Calculated properties

## Rb2TiSi6O15 (Cc)
HSE results
computed smallest valence-to-conduction band separation at the same k-point: 5.55 eV
computed SOC-corrected band gap: 5.55 eV

## CsNaSr2Cl6 (R3)
HSE results
computed bandgap energy: 6.44 eV